Calculated properties

When SiH3 on CoSi(100) with mixed Co/Si termination and an iPr-dad precoverage of 0.6 per nm² (1.56 nm² cell, iPr-dad: 1,4-diisopropyl-1,4-diazabutadiene) is calculated with RPBE//rev-vdW-DF2 (remark: the same calculation in rev-vdW-DF2 missed its lab check on clean surfaces), the formation energy w.r.t. SiH4(g) + H2(g) is -0.72 eV.

When nitrogen vacancy near the interface of silicon (111) with Si3N4 (depth 5.4 Å in a-Si3N4 from interface 1, site with 3 Si bonds, Fermi level at the Si valence-band maximum, referenced to N2 molecules) is calculated with HSE06 (remark: one site in one model; the defect moves or rebonds away from this site; not checked against measurements), the formation energy (q = -1) is 3.88 eV.

When a single In vacancy near where Al2O3 meets the As-terminated (001) face of In0.5Ga0.5As (8.4 Å into the In0.5Ga0.5As from interface 2, the lower As-terminated (001) face of In0.5Ga0.5As against Al2O3, at a site bonded to 4 As, Fermi level at the VBM of In0.5Ga0.5As, against tetragonal In) is calculated with r2SCAN (remark: one site in one model; not checked against measurements), the formation energy (q = -2) is 3.58 eV and the formation energy (q = -3) is 3.99 eV.

When CCC adsorbed on Al-terminated D023-ZrAl3(110) is calculated with rev-vdW-DF2 (remark: this method missed its lab check), the formation energy w.r.t. CH4(g) + H2(g) is 4.27 eV.

When interstitial O near the interface of amorphous Al2O3 on bixbyite In2O3(001) (0.4 Å into the amorphous Al2O3 from interface 2, bonded to 2 Al + 1 In at charge +2, bonded to 4 Al at charge -2, Fermi level at the VBM of bixbyite In2O3, against O2 molecules) is calculated with r2SCAN (remark: one site in one model; the defect moves or rebonds away from this site; not checked against measurements), the formation energy (q = 0) is 1.06 eV.

When SiHCl2/TaSi2(10-12) (Si-terminated, Si precoverage 11.8 nm⁻²) (cell cross-section 1.53 nm^2) is calculated with RPBE//rev-vdW-DF2 (remark: the same calculation in rev-vdW-DF2 missed its lab check on clean surfaces), the formation energy taking HCl(g), SiH4(g) and H2(g) as reference states is -1.86 eV.

We ran r2SCAN on substitutional Al on an Ga site near the amorphous Al2O3/amorphous InGaZnO4 interface (1.1 Å into the amorphous InGaZnO4 from interface 1, at a site bonded to 4 O, Fermi level at the VBM of amorphous InGaZnO4, against fcc Al and α-Ga) (remark: one site in one model; not checked against measurements) and found that its formation energy (q = +1) is -3.06 eV and its formation energy (q = 0) is -2.89 eV.

We ran r2SCAN on V_Si near the SiO2/Si(001) interface, model 3 (at a depth of 3.4 Å in the Si from interface 1, site bound to 4 Si, Fermi energy at the Si valence band edge, Si as reference state) (remark: one site in one model; a nearby site is lower; a lower state of another sort isn't counted; includes a wider rearrangement of the stack; not checked against measurements) and found that its formation energy (q = 0) is 3.49 eV.

When HCO at Ni-terminated Ni2Si(100) (δ phase, b < a < c axis convention) precovered by 15.3 Si per nm² (cell cross-section 1.05 nm^2) is calculated with r2SCAN+rVV10//rev-vdW-DF2 (remark: the same calculation in rev-vdW-DF2 missed its lab check on clean surfaces), the formation energy taking CH4(g), H2O(g) and H2(g) as reference states is 1.07 eV and the E_ads − E_ads(clean surface), positive if weaker is -0.44 eV.

When iridium adatom on Si-terminated IrSi(011) (lattice axes b < a < c) bearing 10.2 preadsorbed P atoms per square nanometre (cell cross-section 1.57 nm^2) is calculated with r2SCAN+rVV10//rev-vdW-DF2 (remark: the same calculation in rev-vdW-DF2 missed its lab check on clean surfaces; the surface itself rearranges; the layer rearranges into a higher form than its reference, and a lower one may exist; an adsorbed state may be short-lived), the formation energy, Ir(s) reference is 0.44 eV and the E_ads − E_ads(clean surface), positive if weaker is -0.89 eV.

When CHCHCHCH on the Al-terminated (10-11) surface of Ni2Al3 is calculated with rev-vdW-DF2 (remark: this method missed its lab check), the formation energy w.r.t. CH4(g) + H2(g) is 3.82 eV.

We ran r2SCAN on an O vacancy near the interface of Hf0.5Zr0.5O2/SiO2 on Si(001) (0.1 Å into the amorphous SiO2 from interface 2, the first interface of SiO2 with Hf0.5Zr0.5O2, at a site bonded to 1 Hf + 1 Si + 1 Zr, Fermi level at the VBM of Si, against O2 molecules) (remark: one site in one model; not converged with the cell's size; not checked against measurements) and found that its formation energy (q = +2) is 4.95 eV.

We ran r2SCAN on an O vacancy near the interface of HfO2/SiO2 on Si(001) (model 2) (0.3 Å into the amorphous HfO2 from interface 3, the second interface of SiO2 with HfO2, at a site bonded to 3 Hf, Fermi level at the VBM of Si, against O2 molecules) (remark: one site in one model; the defect moves or rebonds away from this site; not converged with the cell's size; a lower structure may be missing; not checked against measurements) and found that its formation energy (q = +2) is 3.60 eV.

We ran r2SCAN+rVV10//rev-vdW-DF2 on NH2 adsorbed on Ru(0001) precovered with 5.9 CH3 per nm² (1.02 nm² cell) (remark: the same calculation in rev-vdW-DF2 missed its lab check on clean surfaces) and found that its formation energy w.r.t. NH3(g) + H2(g) is -0.47 eV and its E_ads − E_ads(clean surface), positive if weaker is 0.34 eV.

When Mo(PF3)5 adsorbed on Mo(110) precovered with 3.4 I per nm² (1.75 nm² cell) is calculated with r2SCAN+rVV10//rev-vdW-DF2 (remark: the same calculation in rev-vdW-DF2 missed its lab check on clean surfaces; an adsorbed state may be short-lived), the formation energy ΔEf with respect to solid molybdenum and gaseous HF, PH3 and H2 is -12.85 eV.

We ran HSE06 on N vacancy close to the GaN(0001)/Al2SiO5 interface (3.5 Å into the GaN from interface 2, the N face, (000-1), of GaN against Al2SiO5, at a site bonded to 4 Ga, Fermi level at the VBM of GaN, against N2 molecules) (remark: one site in one model; not converged with the cell's size; an unsure charge correction; not checked against measurements) and found that its formation energy (q = +3) is -2.02 eV and its formation energy (q = +2) is -0.61 eV.